Compound  Space group  System  Theory  Remark  Result
NbO  Pm$\bar{3}$m, No. 221  Sc incorporated on the Nb sublattice, substitution level 1/12  DFT (LDA)  doubtful: it includes the strain energy of another functional's geometry  substitution energy -1.6 eV
HfPt2Cu  Pmmn  (100) surface, 9.1 Å film  DFT (r2SCAN)  -  calculated band gap 0.0 eV
ordered In$_{0.5}$GaAl$_{0.5}$NP  P1, No. 1  -  DFT (r2SCAN)  -  density 4.716 g/cm³; mean distance to the nearest neighbour 2.100 Å; lattice constant a 6.894 Å; lattice constant b 6.928 Å; lattice constant c 7.115 Å; mean distance from In to its nearest neighbour 2.203 Å
LiMgPtSb(110)  F$\bar{4}$3m, No. 216  slab thickness = 4.6 Å  DFT (r2SCAN)  -  density of states within about 0.2 eV of the Fermi level 0.285 states/eV per atom
BaHfS$_{3}$  Cmmm, No. 65  Nb incorporated on the Hf sublattice, substitution level 1/6  DFT (LDA)  doubtful  net spin moment of the cell 0.482 μB; largest spin moment on one atom 0.257 μB
A15 V3Ge  Pm-3n  Sn substituting for Ge, 1 in 8  DFT (r2SCAN)  -  density of states within about 0.4 eV of the Fermi level 1.157 states/eV per atom
Cd$_{2}$Hg$_{5}$Te$_{7}$  I$\bar{4}$m2, No. 119  neutral Hg monovacancy (site 3 of 3), cell size N$_{atoms}$ = 28  TM  doubtful  net spin moment of the cell 0.307 μB; largest spin moment on one atom 0.035 μB
NbNi$_{9}$Si$_{2}$  P4/mmm, No. 123  Sb incorporated on the Si sublattice, substitution level 1/8  N12  -  substitution energy 1.2 eV
UAu2  P6/mmm  (10-10) surface, 4.1 Å film  PBEsol+SOC  not the ground state; doubtful: differences from other cells or methods may come from unequal k-meshes, smearings or other settings  magnetic moment 1.1 μB per atom
InIr$_{4}$Sb$_{3}$Sr$_{2}$  C222, No. 21  -  DFT (r2SCAN)  -  density of states within about 0.4 eV of the Fermi level 0.524 states/eV per atom
SrPtZn  P-6m2  Hg substituting for Zn, 1 in 8  DFT (r2SCAN)  -  lattice constant a 4.386 Å; lattice constant c 4.315 Å; mean distance from the doped site to its 3 nearest neighbours 2.703 Å; change in volume per atom 1.302 %
AsF$_{5}$ORb$_{2}$(100)  I4mm, No. 107  slab thickness = 11.8 Å  hybrid DFT (HSE06)  -  calculated band gap 5.4 eV
MnAgZn  P4/nmm  -  DFT (r2SCAN)  -  lattice constant a 2.806 Å; lattice constant c 10.44 Å
TaPt8  I4/mmm  (110) surface, 5.9 Å film  DFT-PBEsol  -  density of states within about 0.2 eV of the Fermi level 0.975 states/eV per atom
CaF$_{6}$NiRb$_{2}$  Fm$\bar{3}$m, No. 225  Ga incorporated on the Ni sublattice, substitution level 1/4  DFT (LDA)  -  net spin moment of the cell 5 μB; largest spin moment on one atom 1.466 μB
In3AlAs3Sb  Pmm2  neutral In vacancy (next to 3 As and 1 Sb), 32-atom cell, from the pure elements  optB88-vdW  doubtful: it includes the strain energy of another functional's geometry  formation energy 2.4 eV